First-principles data

At the PBEsol ΔSCF on r2SCAN+rVV10 geometries level, a surface Zr atom (bonded to 6 O, and to Cl of the adsorbate; 1.5 Å below the adsorbate-free surface's top heavy atom) beside intact adsorbed AlMe2Cl on hydroxylated m-ZrO2(-111) slab with 4.5 bridge-bonded OH per nm² of surface (surface coverage 0.75 nm⁻²) (remark: its lab check passed, but had no case like this; partly dissociated, with a bond stretched by over 18%; its calibration, in a metal, may not carry over; a bond of the surface opens; less sure for a transition metal in a compound) shows an E_B(Zr 3d5/2) (adsorbate-free surface E_vac = 0, calibrated to one experimental line) of 185.91 eV.
At the r2SCAN ΔSCF on r2SCAN+rVV10 geometries level, a Zr atom (bonded to 4 N, and to F of the surface) of intact adsorbed Zr(NMe2)4 on α-cristobalite SiO2(101) at a surface fluorine coverage of 4.9 nm⁻² (surface coverage 0.61 nm⁻²) (remark: its lab check passed, but had no case like this; its calibration, in a metal, may not carry over; at best metastable, as a reacted form is lower; less sure for a transition metal in a compound) shows an E_B(Zr 3d5/2) (adsorbate-free surface E_vac = 0, calibrated to one experimental line) of 186.42 eV.